Simulation summary

Crystal; Symmetry; Theory; Result; experiment
Mg₂Pd₇CdB₂; Cmmm; r²SCAN; "calculated density 8.73 g/cm3; E_compound − E_competing phases 62 meV per atom; cohesive energy (E_coh) 4.26 eV/atom; DOS at E_F 0.35 per eV per atom"; -
Fe₁₀Al; I4/mmm; r²SCAN; "calculated density 7.42 g/cm3; E_compound − E_competing phases 29 meV per atom; cohesive energy (E_coh) 4.61 eV/atom; DOS at E_F 0.58 per eV per atom"; -
WFeAl₂Si₂; F222; r²SCAN; "calculated density 7.43 g/cm3; E_compound − E_competing phases 123 meV per atom; cohesive energy (E_coh) 5.02 eV/atom"; -
Ca₂Cu₆Pt₇AuO₂₄; P1̄; r²SCAN+U; "calculated density 9.45 g/cm3; E_compound − E_competing phases 58 meV per atom"; -
Be₃Se₂S; Cmc2₁; r²SCAN+rVV10; "calculated density 3.72 g/cm3; E_compound − E_competing phases 15 meV per atom; cohesive energy (E_coh) 4.38 eV/atom"; -
Ga7AlP8; F-43m; r²SCAN; "calculated density 3.91 g/cm3; E_compound − E_competing phases 1 meV per atom; cohesive energy (E_coh) 3.71 eV/atom"; -
Ca₃Cu₁₂MgO₁₆; Fm3̄; HSE06; "calculated density 5.72 g/cm3; E_compound − E_competing phases 37 meV per atom"; -
HgCd₃TeS₃; Cm; r²SCAN+rVV10; "calculated density 5.79 g/cm3; E_compound − E_competing phases 67 meV per atom; cohesive energy (E_coh) 2.62 eV/atom"; -
scheelite strontium tungsten oxide; I4₁/a; r²SCAN; "calculated density 6.33 g/cm3; E_compound − E_competing phases -122 meV per atom; cohesive energy (E_coh) 6.41 eV/atom"; density = 6.354 g/cm³ (scheelite)
NaCu6O8; Fm-3m; r²SCAN; "calculated density 4.81 g/cm3; cohesive energy (E_coh) 3.90 eV/atom; DOS at E_F 0.213 per eV per atom"; -
Sn₂SeS; R3m; r²SCAN+rVV10; "calculated density 5.59 g/cm3; E_compound − E_competing phases 70 meV per atom; cohesive energy (E_coh) 3.61 eV/atom"; -
Sr₃Ga₂O₆; I4/mmm; r²SCAN; "calculated density 5.53 g/cm3; E_compound − E_competing phases 16 meV per atom; cohesive energy (E_coh) 5.20 eV/atom"; -
alpha-gallium(III) fluoride; -; r²SCAN+rVV10; "calculated density 4.73 g/cm3; cohesive energy (E_coh) 4.37 eV/atom"; density = 4.47 g/cm³ (298 K), cohesive energy = 4.35 eV per atom (heats of formation)
MgSnN2; R-3m; r²SCAN+rVV10; "calculated density 6.38 g/cm3; E_compound − E_competing phases 38 meV per atom; cohesive energy (E_coh) 4.24 eV/atom"; -
TlGa₁₉As₂₀; I4̄; r²SCANh; "calculated density 5.49 g/cm3; E_compound − E_competing phases 9 meV per atom"; -
Zr8C3N2; C2/m; r²SCAN; "calculated density 6.47 g/cm3; E_compound − E_competing phases 27 meV per atom; cohesive energy (E_coh) 7.14 eV/atom; DOS at E_F 0.36 per eV per atom"; -